Computed values

We ran rVV10 on a free-standing 2D crystal of monoclinic Hf5S7Se3 [Cm] (2 layers) and found that its ionization potential is 6.09 eV.
When a free-standing 2D crystal of Mo3S2Se4 is calculated with LDA (remark: doubtful), the electron affinity is 3.78 eV.
We ran HSE on monoclinic Sc5SeS5 [C2/m] and found that its density of states within about 0.4 eV of the Fermi level is 0.303 states/eV per atom.
When orthorhombic iron disulfide (100) (8.8 Å film) is calculated with GGA-PBEsol, the work function is 4.76 eV.
When tetragonal ErAu4 [I4/m] is calculated with LDA, the density of states within about 0.2 eV of the Fermi level is 3.746 states/eV per atom, the spin polarisation near the Fermi level is -91.47 % and the largest spin moment on one atom is 2.522 μB.
We ran PET-OMat-S (machine-learned potential) on hexagonal La2RuCo3 [P63/mmc] and found that its bulk modulus is 91 GPa.
When Pt2Al [I4/mmm] is calculated with GGA-PBEsol, the density of states within about 0.4 eV of the Fermi level is 0.360 states/eV per atom.
We ran GGA-PBEsol on Se replacing B in trigonal niobium diboride [P-3m1] (1 in 36) and found that its substitution energy is 7.54 eV.